DFT results

## splitting of surface-bound SiBr into adsorbed bromine and silicon atoms on Si-terminated tetragonal MoSi$_2$(112)
rev-vdW-DF2 results
remark: not checked against measurements; the surface itself rearranges
reaction energy with each species adsorbed separately: -0.58 eV

## non-crystalline Al$_2$O$_3$ with 7.2 surface OH groups per square nanometer, reaction O-H* + WCl5 → O-WCl4* + HCl at a full inhibitor layer of acetylacetone (enol) (bound by Hacac + OH* → C5H7O2* + H2O; 3.6 per nm²), lateral cell area: 1.11 nm²
optB88-vdW//r2SCAN+rVV10 results
remark: not checked against measurements; a surface atom is drawn up, over an unknown barrier; one patch of a glass that a learned potential made; the slab has a lower form
energy change of reaction from isolated reactants to adsorbed products: -0.62 eV
overall energy change of reaction from isolated reactants to isolated products: -0.39 eV

## the reaction CH3C(CH2)CH2* + O* → CH3C(CH)CH2* + OH* on Mo(321)
rev-vdW-DF2 results
remark: not checked against measurements
reaction energy with each species adsorbed separately: 0.48 eV

## the reaction SiClF3* → SiClF2* + F* on Ni-terminated δ-Ni2Si(100) (axes b < a < c)
optB88-vdW//rev-vdW-DF2 results
remark: not checked against measurements
reaction energy with each species adsorbed separately: -0.41 eV

## the reaction Mo(NH)* → Mo* + NH* on Mo/N-terminated β-Mo2N(001)
r2SCAN+rVV10//rev-vdW-DF2 results
remark: this method puts whole depositions too far uphill; the program warned about an electronic state
reaction energy with each species adsorbed separately: 0.25 eV

## AlH(CH$_3$)$_2$Cl* dissociation to Al(CH$_3$)$_2$Cl* + H* on the CoAl(110) surface exposing both Al and Co
rev-vdW-DF2 results
remark: this method puts whole depositions too far uphill
reaction energy with each species adsorbed separately: -0.39 eV

## the reaction ScI* → Sc* + I* on Al/Sc-terminated Al3Sc(111)
RPBE//rev-vdW-DF2 results
remark: this method puts whole depositions too far uphill
reaction energy with each species adsorbed separately: 0.92 eV

## clean Ru(0001) surface, reaction ethanedithiol → C2H5S2* + H* (by C-H scission; ethanedithiol = 1,2-ethanedithiol), lateral cell area: 1.01 nm²
optB88-vdW//r2SCAN+rVV10 results
remark: not checked against measurements
E(adsorbed products) − E(separated reactants), with the surface annealed: -2.77 eV

## surface reaction CoCl$_2$(ads) + H(ads) → CoCl(ads) + HCl(ads) on Co/Si-terminated CoSi$_2$(110)
r2SCAN+rVV10//rev-vdW-DF2 results
remark: this method puts whole depositions too far uphill
reaction energy with each species adsorbed separately: 0.31 eV

## reaction Ir(hfac)* → Ir* + hfac* on Ir(211), hfac: hexafluoroacetylacetonate
r2SCAN+rVV10//rev-vdW-DF2 results
remark: this method puts whole depositions too far uphill
reaction energy with each species adsorbed separately: 0.10 eV

## the reaction Ti(NH)F3* → Ti(HF)NF2* on N/Ti-terminated TiN(100)
r2SCAN+rVV10//rev-vdW-DF2 results
remark: this method puts whole depositions too far uphill; a bond is so stretched that an adsorbate may be little more than its pieces
reaction energy with each species adsorbed separately: 2.45 eV

## transfer of N(CH$_3$)$_2$ from adsorbed Al(N(CH$_3$)$_2$)I to the Al-terminated γ-TiAl(110) surface to leave adsorbed AlI
optB88-vdW//rev-vdW-DF2 results
remark: this method puts whole depositions too far uphill
reaction energy with each species adsorbed separately: 0.44 eV

## bare Co(0001), reaction Hacac → acac* + H* (by O-H scission; Hacac = acetylacetone (enol)), 0.84 nm² cell
r2SCAN+rVV10 results
remark: not checked against measurements
energy change of reaction from isolated reactants to adsorbed products: -2.25 eV

## surface reaction CHC(ads) → CH(ads) + C(ads) on iodine-covered Rh(111) (4.0 I atoms/nm²), simulation cell of 1.01 nm² in the surface plane
rev-vdW-DF2 results
remark: not checked against measurements
reaction energy with each species adsorbed separately: -0.40 eV

## the reaction SiH2OC(CH3)(CHC(CH3)(O))* → acac* + SiH2* on Sc/Si-terminated ScSi(010) (axes c < a < b), acac: acetylacetonate
RPBE//rev-vdW-DF2 results
remark: not checked against measurements; the program warned about an electronic state
reaction energy with each species adsorbed separately: -0.67 eV

## clean NiAl(110), etch step ClF3(g) → ClF (on 1 Al) + F (on 1 Al) + F (on 2 Al) (ClF3 breaking its Cl-F bond), lateral cell area of 0.92 nm²
RPBE//r2SCAN+rVV10 results
remark: not checked against measurements
ΔE$_{rxn}$ (separated reactants → product): -5.28 eV

## the reaction CH3N* → CH2N* + H* on Si-terminated Mo3Si(110)
RPBE//rev-vdW-DF2 results
remark: not checked against measurements
reaction energy with each species adsorbed separately: 0.68 eV

## surface reaction CH$_3$CH(CH$_3$)N* + O* ⟶ CH$_3$C(CH$_3$)N* + OH* on the Cu(111) slab
rev-vdW-DF2 results
remark: not checked against measurements
reaction energy with each species adsorbed separately: -0.59 eV

## non-crystalline SiO$_2$ with 4.1 surface OH groups per square nanometer, reaction C4H7O2* + H* → C3H8 + CO2* at a full inhibitor layer of butanoic acid (bound by nPrCOOH + OH* → C4H7O2* + H2O; 3.4 per nm²), lateral cell area: 1.45 nm²
HSE06-D3(BJ)//r2SCAN+rVV10 results
remark: r2SCAN+rVV10 missed its lab check on layers' densities and losses; one patch of a glass that a learned potential made; the gaseous product is hardly bound there; the slab has a lower form
energy change of reaction, with the products still adsorbed: 2.99 eV

## surface reaction WOCl$_4$* + B* ⟶ WOCl$_3$* + BCl* on the W(110) slab
r2SCAN+rVV10//rev-vdW-DF2 results
remark: this method puts whole depositions too far uphill
reaction energy with each species adsorbed separately: -0.52 eV

## AlFI$_2$(ads) → AlI$_2$(ads) + F(ads) on Al-terminated Al$_3$Ta(110)
rev-vdW-DF2 results
remark: this method puts whole depositions too far uphill
reaction energy with each species adsorbed separately: 0.65 eV

## bare C54 TiSi$_2$(001) surface, reaction MoO2Cl2 → MoO2Cl* + Cl* at a full inhibitor layer of (dimethylamino)trimethylsilane (bound by SiMe3(NMe2) → SiC3H9* + C2H6N*; 1.3 per nm²), less one molecule per cell,, lateral cell area: 1.57 nm²
optB88-vdW//r2SCAN+rVV10 results
remark: not checked against measurements; its electronic state is in doubt; the slab has a lower form
energy change of reaction from isolated reactants to adsorbed products: -4.88 eV

## reaction Ta(NH)* → Ta* + NH* on N-terminated ε-TaN(10-11)
RPBE//rev-vdW-DF2 results
remark: this method puts whole depositions too far uphill
reaction energy with each species adsorbed separately: 0.56 eV

## the reaction AlH3F* → AlH2F* + H* on Al-terminated Al3Ti(110)
optB88-vdW//rev-vdW-DF2 results
remark: this method puts whole depositions too far uphill
reaction energy with each species adsorbed separately: -0.09 eV